Calculated properties

BaLaNiO4 [P4/mmm] / r2SCAN / volume per atom 14.0 A^3/atom
BiSiS3 [R-3] / r2SCAN+rVV10 / volume per atom 24.3 A^3/atom
Tl2BaHgSe4 [I222] / r2SCAN+rVV10 / volume per atom 27.8 A^3/atom
Hg3S2 [P-1] / HSE06+D3 / volume per atom 24.0 A^3/atom
Co2Th3Te4 [I-42d] / PBE / volume per atom 24.3 A^3/atom
Chevrel-phase TlMo6S8 / r2SCAN / volume per atom 19.7 A^3/atom
PbUBr [P4/nmm] / r2SCAN+rVV10 / volume per atom 28.9 A^3/atom
BaGa2GeTe6 [P1] / HSEsol / volume per atom 33.0 A^3/atom